When TaSe5 (Cmcm, no. 63) is calculated with r²SCAN, the ratio of the second-greatest to the greatest of the three principal plasma energies is 0.85, the share of sunlight that a flat surface absorbs is 55 %, the transmittance of daylight through a film 10 nm thick is 56 %, the plasmonic quality −ε1/ε2 at 633 nm is 0.00, the reflectance at 633 nm is 41 % and the contrast of the reflectance between polarisations at 633 nm is 28 points.

When BiPd2Te (P-6m2, no. 187) is calculated with r2SCAN+rVV10, the formation energy is -0.36 eV/atom.

When a (112) slab of In7Cs2Sb (P-4m2, no. 115) is calculated with r²SCAN, the work function is 3.09 eV.

When ordered ZnSe0.25S0.75 (P-43m, no. 215) is calculated with r2SCAN+rVV10, the volume is 20.1 Å³/atom.

When CdSiAsP (Cc, no. 9) is calculated with r2SCAN+rVV10, the formation energy is -0.23 eV/atom.

We ran r²SCAN on Tb2CaS4 (Fd-3m, no. 227) and found that its density is 4.23 g/cm³ and its energy above competing phases is 48 meV/atom.

We ran r²SCAN on a (110) slab of Al3Ti3C (Fd-3m, no. 227) and found that its surface energy is 1.90 J/m2.

When BiLaBa (I4/mmm, no. 139) is calculated with Meep, on r2SCAN, the wire-grid extinction ratio at 193 nm is 10.6 dB and the wire-grid transmittance at 193 nm is 25 %.

We ran r²SCAN on Cu3VS4 (P-43m) and found that its lattice thermal conductivity along a at 300 K by the Boltzmann equation in r2SCAN is 8.62 W/(m K), its lattice thermal conductivity along b at 300 K by the Boltzmann equation in r2SCAN is 8.62 W/(m K), its lattice thermal conductivity along c at 300 K by the Boltzmann equation in r2SCAN is 8.62 W/(m K), its free path beyond which half of the heat is carried at 300 K by the Boltzmann equation in r2SCAN is 115.5 nm, its mean lattice thermal conductivity with one isotope of each element at 300 K by the Boltzmann equation in r2SCAN is 8.70 W/(m K) and its share of the heat-carrying phonons' scattering that is by four-phonon collisions at 300 K by the Boltzmann equation in r2SCAN is 11.0 %.

We ran r²SCAN on a (100) slab of LLGG garnet and found that its surface energy is 1.40 J/m2.

When Tc2NbTi (Fm-3m, no. 225) is calculated with r²SCAN, the resistivity at 300 K of a square wire 8 nm wide in r2SCAN, with any correction for spin-orbit coupling is 19.8 μΩ cm, the Drude lifetime of the electrons at 300 K in r2SCAN, with any correction for spin-orbit coupling is 11.2 fs, the phonon-limited resistivity at 77 K by Ziman's formula in r2SCAN, with any correction for spin-orbit coupling is 1.04 μΩ cm, the plasma energy in r2SCAN, with any correction for spin-orbit coupling is 6.59 eV, the rise of the phonon-limited resistivity with temperature at 300 K in r2SCAN, with any correction for spin-orbit coupling is 0.385 % per K and the ratio of the highest to the lowest resistivity by direction in r2SCAN, with any correction for spin-orbit coupling is 1.00.

When a (01-18) slab of Ir4MgTm3 (R-3m, no. 166) is calculated with r²SCAN, the work function is 4.02 eV.